DFT results

crystal, symmetry, functional, K0 [GPa]
LiMgCuAl, Cm, DFT-r2SCAN, 63
CsTa9GaTe4, P4/mmm, DFT-r2SCAN, 58
MnNi3Al4, P4/mmm, DFT-r2SCAN, 138
HoIrIn, P-62m, DFT-r2SCAN, 123
CuIn5Te8, P-42m, r²SCAN+rVV10, 31
BiAs, Pnma, r²SCAN+rVV10, 32
Co2Ga4O9, C2/m, r²SCAN+U, 191
Pd2IrTe3, Pnma, DFT-r2SCAN, 114
CsSc9Ir8Pt4Al5Te2, P3m1, DFT-r2SCAN, 95
CoPO2Cl3, P21/c, r²SCAN+U+rVV10, 19
TiP2, I4/mcm, DFT-r2SCAN, 137
Zr2RhB5, R-3m, DFT-r2SCAN, 241
LiAlSi2O3N2, P63/mmc, DFT-r2SCAN, 169
La2Ni2O5, C2/c, r²SCAN+U, 135
Ru2PtGa3, Cmmm, DFT-r2SCAN, 218
Nb7V8AsO32, P1, r²SCAN+U, 225
Ni3Ga3Sn, P-3m1, DFT-r2SCAN, 82
Hg2In8SnSe3S13, R3m, r²SCAN+rVV10, 65
LuZn(PO4)(SO4), I-4m2, DFT-r2SCAN, 129
Cs2LiCeF6, Fm-3m, r²SCAN+U, 37
Li2TeO4, P4122, DFT-r2SCAN, 75
CoRhGe2, P21, DFT-r2SCAN, 145
Co2TaSi, Fm-3m, DFT-r2SCAN, 237
KV2Mo2O8(AsO4), P-1, r²SCAN+rVV10, 29
BiNiO3, R3, r²SCAN+U, 137
V4Mn3Al, Im-3m, DFT-r2SCAN, 91
Y3SbSe3, I4132, r²SCAN+rVV10, 52
Fe5Ga2Si, I4/mmm, DFT-r2SCAN, 155
CuOsO4, P2/c, DFT-r2SCAN, 145
beta-Li3PO4, Pmn21, DFT-r2SCAN, 77
ordered Sn0.1Si0.9, P-1, r²SCAN+rVV10, 91
V10Re3Fe3Sb2, I4/mmm, DFT-r2SCAN, 143